Simulation summary

Crystal, Space group, Theory, Magnetic moment [Bohr magnetons per atom]
Fe1 Ga3 O6, No. 146, r2SCAN+rVV10, 0.50